Simulation summary

defect complex of an oxygen vacancy and an added nitrogen atom near the a-SiO2/a-InGaZnO4 heterointerface (model 2), 0.5 Å deep in a-InGaZnO4, measured from interface 1; r²SCAN (remark: one site in one model; shallow levels aren't counted; a charge that is stable in HSE06 wasn't tried in r2SCAN); equilibrium trap charge state with E_F at E_v of a-InGaZnO4: 0.00 e; stable charge q with the Fermi energy at the amorphous InGaZnO4 conduction-band edge: -1 e